First-principles data

Calculations on Al at the Σ13 (31-40)[0001] STGB in hcp Ru (substituting for Ru 0.9 Å from the boundary plane, one solute atom per 0.83 nm²) with DFT-r2SCAN (remark: this method missed its lab check) yield a segregation energy from a substitutional site in bulk Ru (negative if bound) of -0.53 eV.